First-principles data

HSE06@PBE run on rhombohedral Cd5LiO3F5 in R3m, (0001) plane strained biaxially by +1% finished: theoretical band gap = 2.31 eV